When an extra oxygen atom in an interstitial position near the boundary between HfO2 (amorphous) and WSe2 (monolayer) (0.1 Å into the monolayer WSe2 from interface 1, bonded to 1 Hf + 1 Se at charge 0, bonded to 3 Hf at charge -2) is calculated with r2SCAN+rVV10 (remark: one site in one model; shallow levels aren't counted; the defect moves or rebonds away from this site; its depth differs with its charge), the lowest-energy charge state throughout the monolayer WSe2 gap is -2 e.